{"formula": "Na2FeO3H", "sg": "Cc, No. 9", "xc": "hybrid DFT (HSE06)", "calculated bandgap energy [eV]": 4.36}
{"formula": "Bi3Ni4Mg3", "sg": "P3m1, No. 156", "xc": "DFT (r2SCAN)", "calculated bandgap energy [eV]": 0.00}
{"formula": "Cs3Sb2I6Cl3", "sg": "P-3m1, No. 164", "xc": "HSEsol", "calculated bandgap energy [eV]": 2.02}
{"formula": "Al2PbSb2O7", "sg": "R32, No. 155", "xc": "hybrid DFT (HSE06)", "calculated bandgap energy [eV]": 3.80}
{"formula": "anhydrous lithium hydroxide", "sg": "Imm2, No. 44", "xc": "hybrid DFT (HSE06)", "calculated bandgap energy [eV]": 6.99}
{"formula": "Bi2O3", "sg": "P63mc", "xc": "hybrid DFT (HSE06)", "calculated bandgap energy [eV]": 2.44, "expt.": "Bi2O3 (P21/c): band gap = 2.9 eV"}
{"formula": "PbB2O3F2", "sg": "P31m", "xc": "hybrid DFT (HSE06)", "calculated bandgap energy [eV]": 6.73}
{"formula": "Li2BeC2O6", "sg": "C2, No. 5", "xc": "PBE0", "calculated bandgap energy [eV]": 7.58}
{"formula": "CaNb2N4", "sg": "Pc", "xc": "hybrid DFT (HSE06)", "calculated bandgap energy [eV]": 2.20}
{"formula": "LaCO", "sg": "C2/m", "xc": "hybrid DFT (HSE06)", "calculated bandgap energy [eV]": 4.42}
{"formula": "NbK2HO3", "sg": "I4mm, No. 107", "xc": "hybrid DFT (HSE06)", "calculated bandgap energy [eV]": 2.80}
{"formula": "MoCaF6", "sg": "P4_2/nnm, No. 134", "xc": "r2SCAN+U", "calculated bandgap energy [eV]": 1.94}
{"formula": "HfOF", "sg": "I4_1md, No. 109", "xc": "DFT (r2SCAN)", "calculated bandgap energy [eV]": 0.00}
{"formula": "Mg5O3(TeO3)2", "sg": "R32", "xc": "hybrid DFT (HSE06)", "calculated bandgap energy [eV]": 3.55}
{"formula": "YOsGe", "sg": "P4/nmm", "xc": "DFT (r2SCAN)", "calculated bandgap energy [eV]": 0.00}
{"formula": "Al2RaTe4", "sg": "Cccm, No. 66", "xc": "DFT (r2SCAN)", "calculated bandgap energy [eV]": 2.13}
{"formula": "Ag3KO2", "sg": "Ibam, No. 72", "xc": "hybrid DFT (HSE06)", "calculated bandgap energy [eV]": 1.75}
{"formula": "barium copper tin selenide", "sg": "Ama2, No. 40", "xc": "DD-r2SCANH with spin-orbit coupling", "calculated bandgap energy [eV]": 1.49, "expt.": "band gap = 1.72 eV (orthorhombic)"}
{"formula": "MoTeSe", "sg": "P3m1, No. 156", "xc": "hybrid DFT (HSE06)", "calculated bandgap energy [eV]": 0.27}
{"formula": "SnTi2", "sg": "P6_3/mmc, No. 194", "xc": "DFT (PBE)", "calculated bandgap energy [eV]": 0.00}
{"formula": "CsLiCd3S4", "sg": "R3m", "xc": "hybrid DFT (HSE06)", "calculated bandgap energy [eV]": 2.39}
{"formula": "RbAlSe2O8", "sg": "C2/m, No. 12", "xc": "hybrid DFT (HSE06)", "calculated bandgap energy [eV]": 5.67}
{"formula": "BeVO6As", "sg": "Fdd2, No. 43", "xc": "hybrid DFT (HSE06)", "calculated bandgap energy [eV]": 4.84}
{"formula": "KSbSe2", "sg": "C2/c, No. 15", "xc": "hybrid DFT (HSE06)", "calculated bandgap energy [eV]": 1.90}
{"formula": "Cr4K3S8", "sg": "R-3m, No. 166", "xc": "DFT (r2SCAN)", "calculated bandgap energy [eV]": 0.00}
{"formula": "SrNa2P4O12", "sg": "I-4, No. 82", "xc": "hybrid DFT (HSE06)", "calculated bandgap energy [eV]": 7.36}
{"formula": "ZrThO4", "sg": "P2/c, No. 13", "xc": "hybrid DFT (HSE06)", "calculated bandgap energy [eV]": 6.04}
{"formula": "SnRb2Br5Cl", "sg": "I4mm, No. 107", "xc": "r2SCAN+rVV10", "calculated bandgap energy [eV]": 1.64}
{"formula": "VCsO2S", "sg": "Pbcm, No. 57", "xc": "DFT (PBE)", "calculated bandgap energy [eV]": 1.88}
{"formula": "NbTe2Cl6", "sg": "C2/m, No. 12", "xc": "hybrid DFT (HSE06)", "calculated bandgap energy [eV]": 1.43}
{"formula": "SnPbMgSr3", "sg": "Pmc2_1, No. 26", "xc": "hybrid DFT (HSE06)", "calculated bandgap energy [eV]": 0.30}
{"formula": "LuSbTe", "sg": "P4/nmm, No. 129", "case": "no spin", "xc": "DFT (r2SCAN)", "calculated bandgap energy [eV]": 0.00}